[PBEsol+DMFT] orthorhombic ordered Ta0.5Nb1.5Ni (Fmm2, #42): largest lasting moment of a d shell in the paramagnet = 0.133 μB, largest instantaneous moment of a d shell = 1.752 μB, mass enhancement of the quasiparticles = 1.135
[PBEsol+DMFT] orthorhombic YRhC2 (Amm2, #38), +2% uniaxial strain along [010]: largest lasting moment of a d shell in the paramagnet = 0.024 μB, largest instantaneous moment of a d shell = 1.252 μB, mass enhancement of the quasiparticles = 1.048
[PBEsol+DMFT] tetragonal TiGeO4 (I41/a, #88): largest lasting moment of a d shell in the paramagnet = 0.034 μB, largest instantaneous moment of a d shell = 1.155 μB
[PBEsol+DMFT] HfVW (P4/nmm): largest lasting moment of a d shell in the paramagnet = 0.237 μB, largest instantaneous moment of a d shell = 1.835 μB, mass enhancement of the quasiparticles = 1.103
[PBEsol+DMFT] tetragonal ZrPd2Cu (I4/mmm, #139), on the lattice of ZrPd2Au: largest lasting moment of a d shell in the paramagnet = 0.013 μB, largest instantaneous moment of a d shell = 0.731 μB, mass enhancement of the quasiparticles = 1.005
[PBEsol+DMFT] tetragonal Co4Rh (I4/m, #87), +2% biaxial strain in the (001) plane: largest lasting moment of a d shell in the paramagnet = 0.927 μB, largest instantaneous moment of a d shell = 1.688 μB, mass enhancement of the quasiparticles = 2.507
[PBEsol+DMFT] tetragonal LiCrBr4 (I-4, #82): largest lasting moment of a d shell in the paramagnet = 3.083 μB, largest instantaneous moment of a d shell = 3.256 μB
[PBEsol+DMFT] RuW3CN3 (P-6m2): largest lasting moment of a d shell in the paramagnet = 0.247 μB, largest instantaneous moment of a d shell = 1.647 μB, mass enhancement of the quasiparticles = 1.133
[PBEsol+DMFT] tetragonal V2W2CN (I-4m2, #119): largest lasting moment of a d shell in the paramagnet = 0.144 μB, largest instantaneous moment of a d shell = 1.788 μB, mass enhancement of the quasiparticles = 1.182
[PBEsol+DMFT] tetragonal BaCrNiAs2 (I-4m2, #119): largest lasting moment of a d shell in the paramagnet = 2.238 μB, largest instantaneous moment of a d shell = 2.950 μB
[PBEsol+DMFT] orthorhombic Zr6Cr3IrPt2 (Cmmm, #65): largest lasting moment of a d shell in the paramagnet = 0.926 μB, largest instantaneous moment of a d shell = 2.185 μB, mass enhancement of the quasiparticles = 1.578
[PBEsol+DMFT] orthorhombic MoAu (Pmmn, #59): largest lasting moment of a d shell in the paramagnet = 0.121 μB, largest instantaneous moment of a d shell = 1.771 μB, mass enhancement of the quasiparticles = 1.117
[PBEsol+DMFT] tetragonal YRu2P2 (I4/mmm, #139): largest lasting moment of a d shell in the paramagnet = 0.071 μB, largest instantaneous moment of a d shell = 1.441 μB, mass enhancement of the quasiparticles = 1.070
[PBEsol+DMFT] orthorhombic ZrVNb2N4 (Pmm2, #25), on the lattice of ZrTaNb2N4: largest lasting moment of a d shell in the paramagnet = 0.284 μB, largest instantaneous moment of a d shell = 1.742 μB, mass enhancement of the quasiparticles = 1.204
[PBEsol+DMFT] orthorhombic Sc2TiSe4 (Cmmm, #65): largest lasting moment of a d shell in the paramagnet = 0.824 μB, largest instantaneous moment of a d shell = 1.673 μB, mass enhancement of the quasiparticles = 1.713
[PBEsol+DMFT] cubic Ni2In (Fd-3m, #227): largest lasting moment of a d shell in the paramagnet = 0.187 μB, largest instantaneous moment of a d shell = 1.013 μB, mass enhancement of the quasiparticles = 1.714
[PBEsol+DMFT] tetragonal Pd4PtAg4 (I4/mmm, #139), -2% uniaxial strain along [001]: largest lasting moment of a d shell in the paramagnet = 0.034 μB, largest instantaneous moment of a d shell = 0.646 μB, mass enhancement of the quasiparticles = 1.042
[PBEsol+DMFT] LaCuO3 (R-3c), +2.4% uniaxial strain along [0001], other dimensions held: largest lasting moment of a d shell in the paramagnet = 0.109 μB, largest instantaneous moment of a d shell = 0.940 μB, mass enhancement of the quasiparticles = 1.326
[PBEsol+DMFT] tetragonal HfTi2InB (P4/mmm, #123): largest lasting moment of a d shell in the paramagnet = 0.201 μB, largest instantaneous moment of a d shell = 1.604 μB, mass enhancement of the quasiparticles = 1.193
[PBEsol+DMFT] tetragonal SrCa3Ru4P4 (I4mm, #107): largest lasting moment of a d shell in the paramagnet = 0.057 μB, largest instantaneous moment of a d shell = 1.413 μB, mass enhancement of the quasiparticles = 1.047
[PBEsol+DMFT] hexagonal CaRhP (P63/mmc, #194): largest lasting moment of a d shell in the paramagnet = 0.075 μB, largest instantaneous moment of a d shell = 1.115 μB, mass enhancement of the quasiparticles = 1.067
[PBEsol+DMFT] monoclinic Cd2MnI5Cl (Cm, #8), -3% uniaxial strain along [100]: largest lasting moment of a d shell in the paramagnet = 4.868 μB, largest instantaneous moment of a d shell = 4.881 μB
[PBEsol+DMFT] rhombohedral MnRu4Ga3 (R-3m, #166), on the lattice of MnCo4Ga3: largest lasting moment of a d shell in the paramagnet = 2.571 μB, largest instantaneous moment of a d shell = 2.946 μB
[PBEsol+DMFT] tetragonal MnFe2ZnN (P4/mmm, #123), +2% biaxial strain in the (110) plane, other dimensions held: largest lasting moment of a d shell in the paramagnet = 3.170 μB, largest instantaneous moment of a d shell = 3.407 μB